Computed values

Q: What does rev-vdW-DF2 give for neutral Vac_N in tetragonal TiNbCN [No. 123] (cell size N_atoms = 32)?
A: The density of states within about 0.4 eV of the Fermi level is 0.407 states/eV per atom.

Task: estimate the DFT-PBE result for neutral Zr_Al (next to 8 Al, 3 W and 1 Zr) in monoclinic ZrWAl6 [No. 12] (24-atom supercell at +1% (001) epitaxial strain, {101} in tetragonal indexing).
Answer: density of states within about 0.4 eV of the Fermi level 0.363 states/eV per atom

Task: estimate the DFT-PBEsol result for bcc tantalum.
Answer: density of states within about 0.4 eV of the Fermi level 1.277 states/eV per atom, Drude plasma energy (mean over directions) 9.056 eV and resistivity times mean free path, ρλ (mean over directions) 4.143 10⁻¹⁶ Ω m²
When it is measured, the plasma energy is 6.2 eV.

Task: estimate the vdW-DF-C09 result for Si_Ga in tetragonal YTi2Ga4 [No. 139] (6.25% Si doping).
Answer: density of states within about 0.4 eV of the Fermi level 0.763 states/eV per atom

Task: estimate the DFT-PBEsol result for neutral Vac_Ni (site 1 of 2) in cubic Ti6Ni7Ga16 [No. 225] (cell size N_atoms = 29).
Answer: density of states within about 0.4 eV of the Fermi level 0.499 states/eV per atom

Task: estimate the DFT-PBEsol result for a vanadium-on-tungsten substitution (site 2 of 3) in trigonal TiW3Al2C2 [No. 156] (1 in every 12 substituted).
Answer: density of states within about 0.4 eV of the Fermi level 0.455 states/eV per atom

Q: What does PW91 give for orthorhombic iron (Fe) [No. 63] (+1.5% biaxial strain in the (10-10) plane) (remark: doubtful)?
A: The density of states within about 0.4 eV of the Fermi level is 1.405 states/eV per atom.

Task: estimate the DFT-r2SCAN result for cubic RuPtAl2 [No. 225].
Answer: density of states within about 0.4 eV of the Fermi level 0.295 states/eV per atom

Task: estimate the DFT-r2SCAN result for alpha-Zr [P63/mmc].
Answer: density of states within about 0.4 eV of the Fermi level 0.927 states/eV per atom

Task: estimate the PBE+D3(BJ) result for neutral Vac_Se (next to 1 Pt and 2 Ti) in monoclinic TiPtSe2Te2 [No. 6] (cell size N_atoms = 24).
Answer: density of states within about 0.4 eV of the Fermi level 0.372 states/eV per atom

Task: estimate the DFT-PBEsol result for Sb_Se in a sheet of platinum diselenide (PtSe2) (4.17% Sb doping).
Answer: density of states within about 0.4 eV of the Fermi level 0.165 states/eV per atom

Task: estimate the revTPSS result for hexagonal Ni3Sn [No. 194].
Answer: density of states within about 0.4 eV of the Fermi level 0.736 states/eV per atom

Task: estimate the r2SCAN+SOC result for cubic ordered Sn0.5Ge0.5 [No. 216].
Answer: density of states within about 0.4 eV of the Fermi level 0.035 states/eV per atom

Q: What does DFT-r2SCAN give for a neutral Mo-on-Ti antisite in TiMo3N4 [P63/mmc] (32-atom cell)?
A: The density of states within about 0.4 eV of the Fermi level is 0.444 states/eV per atom.

Q: What does DFT-PBEsol give for N substituting for O in NbO [Pm-3m] (1 in 12)?
A: The density of states within about 0.4 eV of the Fermi level is 0.353 states/eV per atom.

Q: What does rev-vdW-DF2 give for I_S in monoclinic ordered PdSe1.5S0.5 [No. 4] (1 in every 4 substituted)?
A: The density of states within about 0.4 eV of the Fermi level is 0.362 states/eV per atom.

Q: What does DFT (LDA) give for a neutral Ti vacancy (site 2 of 2) in HfTi3Si8 [Amm2] (36-atom cell)?
A: The density of states within about 0.4 eV of the Fermi level is 0.271 states/eV per atom.

Q: What does DFT (LDA) give for neutral Vac_H (next to 6 H, 3 Hf and 1 Zr) in orthorhombic ordered Hf0.5Zr0.5H2 [No. 74] (cell size N_atoms = 24)?
A: The density of states within about 0.4 eV of the Fermi level is 0.253 states/eV per atom.

Task: estimate the DFT-PBEsol result for Si_C (site 1 of 2) in trigonal HfMoC [No. 157] (1 in every 9 substituted).
Answer: density of states within about 0.4 eV of the Fermi level 0.580 states/eV per atom

Task: estimate the LAK result for rhombohedral ordered Au5Sb0.5As0.5 [No. 155].
Answer: density of states within about 0.4 eV of the Fermi level 0.289 states/eV per atom

Task: estimate the DFT-PBEsol result for Ge_Si (10-fold site) in rhombohedral CoNiSi4 [No. 166] (1 in every 16 substituted).
Answer: density of states within about 0.4 eV of the Fermi level 0.201 states/eV per atom

Q: What does rev-vdW-DF2 give for Ta_Ti (11-fold site) in omega-phase titanium (1 in every 36 substituted)?
A: The density of states within about 0.4 eV of the Fermi level is 1.079 states/eV per atom.

Q: What does PW91 give for Hg_Ga (4-fold site) in trigonal GaVC2 [No. 156] (1 in every 8 substituted)?
A: The density of states within about 0.4 eV of the Fermi level is 0.378 states/eV per atom.

Task: estimate the DFT-PBEsol result for a sheet of Hf2SSe2Te.
Answer: density of states within about 0.4 eV of the Fermi level 0.204 states/eV per atom